* InGaPSb [R3m]: PBEsol mean atomic volume 27 Å³/atom
* orthorhombic Al₃PtEu [No. 42]: PBEsol cell parameter a 6.030 Å, b 6.036 Å, length of lattice vector c 10.77 Å, mass density 7.249 g/cm³, mean NN distance 2.605 Å, average distance from Al to its 4 nearest neighbors 2.613 Å
* rhombohedral ordered CdS₀.₈Se₀.₂ [No. 160], (11-20) slab, 6.3 Å thin film: HSE06@PBE E_vac − E_CBM 4.0 eV
* trigonal Te [P3121]: rev-vdW-DF2 calculated E_gap (HOMO-LUMO) 0.058 eV
* AlB2-type molybdenum diboride, (10-11) slab, 6.1 Å thin film: LDA electronic DOS in a window of about ±0.2 eV centered on the Fermi energy 0.399 states/eV per atom
* hexagonal MoW₂N₃ [No. 187], (11-20) slab, 7.1 Å thin film: r2SCAN electronic DOS in a window of about ±0.2 eV centered on the Fermi energy 0.490 states/eV per atom
* tetragonal InHg₂ [No. 139], (100) slab, 7.3 Å thin film: PBEsol surface energy σ 0.4 J/m²
* cubic SnMn₂W [No. 225], substitutional Ti impurity at the W site (Ti_W), x_Ti = 25%: PBE (remark: doubtful) electronic DOS in a window of about ±0.4 eV centered on the Fermi energy 0.643 states/eV per atom, spin polarization near the Fermi level -30.70 %
* monoclinic InAsS₄ [No. 10], nanosheet, layer number N = 1: PBE work function φ 6.0 eV
* monoclinic SbPO₄ (antimony phosphate) [No. 11]: SevenNet-0+D3(BJ) (machine-learned potential) mean atomic volume 13 Å³/atom
* tetragonal NiZr₂ [No. 140], (101) slab, 6.0 Å thin film: r2SCAN surface energy σ 1.9 J/m²
* rock-salt germanium carbide, (001) slab, 4.3 Å thin film: MACE-MPA-0 (machine-learned potential) surface energy σ 0.1 J/m²
* cubic MoC (molybdenum monocarbide) [No. 216]: PBEsol electronic DOS in a window of about ±0.2 eV centered on the Fermi energy 0.592 states/eV per atom, ⟨vF⟩ 3.836 10⁵ m/s
* pyrite-type zinc diselenide, (110) slab, 6.6 Å thin film: HSE06@PBE calculated minimum direct energy gap 1.638 eV
* AlGaO₃, (100)-cut slab, ~12 Å thick, indexed on the ordered crystal's axes, outermost Al replaced by Sc: PBE E_vac − E_CBM 3.0 eV
* monoclinic NiCoMn₂P₂ [No. 11], substitutional Fe impurity at the Mn site (Fe_Mn) (site 1 of 2), x_Fe = 12.5%: PBEsol cell parameter a 5.758 Å, b 3.418 Å, length of lattice vector c 6.598 Å, mean dopant–neighbour distance over the 13 closest atoms 2.591 Å, change in average atomic volume -0.431 %
* tetragonal FeMnGe₄ [No. 97], (100) slab, 8.8 Å thin film: PBEsol mean NN distance 2.396 Å, film thickness (nucleus to nucleus) 7.654 Å, shortest interatomic contact 2.348 Å
* trigonal lithium niobate: PBE cell parameter a 5.190 Å, length of lattice vector c 14.02 Å, mass density 4.506 g/cm³, mean NN distance 1.924 Å, shortest interatomic contact 1.884 Å; vs lab value: a = 5.147, c = 13.856 Å (hexagonal axes), density 4.64 g/cm³ (trigonal, X-ray density)
* tetragonal Ge₅Si [No. 119]: PBE mean atomic volume 23 Å³/atom
* rhombohedral GeSb₂Te₄ (GST124) [No. 166], (10-11) slab, 7.3 Å thin film: PBEsol mean NN distance 2.817 Å, film thickness (nucleus to nucleus) 8.036 Å, shortest interatomic contact 2.709 Å
* trigonal Sn₆C₅Ge [No. 156]: r²SCAN+rVV10 cell parameter a 3.650 Å, length of lattice vector c 18.36 Å
* monoclinic Si₂GeO₆ [No. 5], substitutional B impurity at the Si site (B_Si), 1 out of 8: r2SCAN total spin magnetic moment of the cell 1 μB, max. atomic spin moment ms 0.209 μB
* 2H-gallium arsenide, (11-20) slab, 6.0 Å thin film: PBE+D4 VBM depth below vacuum 5.3 eV; vs lab value: GaAs (F-43m): ionisation energy 5.4 eV (clean surface prepared in UHV, approximate)
* monoclinic AlBN₂ [No. 8]: PBE calculated electronic band gap 3.0 eV